## amorphous Al2O3 with an amorphous HfO2 overlayer, O atom (bonded to 1 H at 0.97 Å, 1 Al at 1.80 Å and 1 Hf at 2.15 Å; bonded to the added H; 0.5 Å into the amorphous HfO2 from the interface) at an O vacancy with added H (charge +3; 1.2 Å into the amorphous HfO2 from the interface) in a stack
HSE06 results
remark: one small model of the interface; includes a wider rearrangement of the stack; atoms move off their sites; the passivant doesn't stay bonded at the defect
IAO partial charge on O in the ground state: -0.78 e

## gaseous Mo(NCMe), name: (acetonitrile)molybdenum
G0W0@ωB97X-D3(BJ)//ωB97X-D3(BJ) results
remark: not checked against measurements
electron binding energy of occupied level 13, numbered downward from the highest with degenerate levels taken together: 26.7 eV

## hydroxylated α-Al2O3(0001), with 15.3 bridging OH per nm², band of the O-H stretch of hydrogen-bonded OH bonded to two Al and Ru (the higher in wavenumber of 2 such; one mode per cell) at the reacting site after the step O-H* + RuCp2 → O-Ru(C5H5)* + CpH, 1.4 nm² cell
rev-vdW-DF2 results
remark: not checked against measurements; the product may have lower forms
per-cell infrared absorption intensity for light polarized normal to the surface: 8.6 km/mol

## WSi2 (I4/mmm), N migration by the interstitial mechanism, at the highest saddle for diffusion within the (001) plane, N next to 2 Si and 2 W
r2SCAN results
remark: rough, from a coarse k-mesh
defect relaxation volume: 12.2 Å^3

## amorphous indium gallium zinc oxide with an atomic ratio of In:Ga:Zn = 3:1:1, O atom (bonded to 2 In and 1 Ga; 3.65 Å from the defect) at interstitial H (charge -1; as H on metal; nearest metals Zn at 1.6 Å, In at 1.9 Å, In at 3.0 Å, In at 3.4 Å and In at 3.5 Å)
LAK on r²SCAN geometries results
remark: such values missed their lab check; a learned potential made the glass; usually not the lowest form at this charge
¹⁷O QCC (C_Q): 3.71 MHz

## amorphous indium gallium zinc oxide with an atomic ratio of In:Ga:Zn = 1:3:2, O atom (bonded to 1 Ga and 3 Zn; 2.84 Å from the defect) at an O vacancy (charge 0; the missing O was bonded to 2 Ga and 2 Zn; nearest metals Zn at 1.5 Å, Ga at 1.5 Å, Zn at 2.3 Å, Ga at 2.3 Å and Ga at 3.5 Å)
HSE06 on r²SCAN geometries results
remark: such values missed their lab check; a learned potential made the glass
¹⁷O QCC (C_Q): 2.73 MHz

## reaction HI* → H* + I* on Ir(111) precovered with 1.9 (Cp) per nm², lateral cell area: 1.61 nm²
optB88-vdW//rev-vdW-DF2 results
remark: the same calculation in rev-vdW-DF2 missed its lab check on clean surfaces' barriers; the layer rearranges into a lower form than its reference; the layer has a lower arrangement that the search missed; counts from the reactant's rearranged layer; the top may be too high, as its layer is in a higher form than the reactant's; the saddle is mainly another motion than the bond's breaking
reaction barrier measured from the adsorbed reactant: 0.25 eV

## non-crystalline In-Zn oxide of metal composition In:Zn = 1:1, O atom (bonded to 2 In and 2 Zn at 1.85 to 2.36 Å), non-defective cell, melt-quench realization 7
r²SCAN with semicore states results
remark: such values missed their lab check; a learned potential made the glass
¹⁷O QCC (C_Q): 2.64 MHz

## boron in place of silicon close to where SiO2 meets the polar surfaces of the 4H polytype of SiC, 1.5 Å from the SiO2/4H-SiC(000-1) interface (C face, interface 2), on the SiC side, site bonded to 4 C
HSE06 results
remark: one site in one model
net spin polarization N↑ − N↓ in charge state 0: 1 μ_B
shortest bond length of the B atom, to C, charge state 0: 1.634 Å
IAO atomic charge of B for the defect in charge state 0: 0.18 e
maximum Hirshfeld spin moment on a single atom (C), charge state 0: 0.46 μ_B

## hydrogenated a-SiC containing 42 atom % H (Si40C44H60 supercell), reaction Si-H + CH3OH → Si-OCH3 + H2 of one molecule with one Si-H bond, lowest value found among bonds of this type
r²SCAN+rVV10 results
remark: this method missed its lab check on reaction energies; the glass is a bond-switching model
reaction energy (relative to the gas-phase molecule and pristine glass, by-product in the gas phase, negative if exothermic): -1.08 eV

## saddle-point configuration for an inward F hop at the Si-terminated NiSi2(111) surface, most weakly held atom of an adsorbed F layer, 5.9 atoms per nm² (3 per cell), remainder left on the surface, between the shallow (≤ 2.58 Å) and deeper (2.58–5.16 Å) minima, both lowest-energy sites
rev-vdW-DF2 results
remark: a whole plane shifted sideways, so it may depend on the slab's size
maximal host-lattice displacement u_max produced jointly by all F atoms in the cell: 0.56 Å
total strain energy of the substrate in the simulation cell, arising from all its F atoms: 2.43 eV

## o-Hf0.5Zr0.5O2(100) on a-SiO2, O atom (bonded to 2 Zr at 2.12 to 2.29 Å and 2 Hf at 2.16 to 2.18 Å; 2.5 Å from the defect's centre; 5.2 Å into the orthorhombic Hf0.5Zr0.5O2 from the interface) at an O vacancy (charge 0; 4.5 Å into the orthorhombic Hf0.5Zr0.5O2 from the interface) in a stack
HSE06 ΔSCF results
remark: atoms' shifts narrowly missed their lab check; one small model of the interface; the alloy is an ordered stand-in
defect-induced shift in the O 1s binding energy of the same atom: 0.00 eV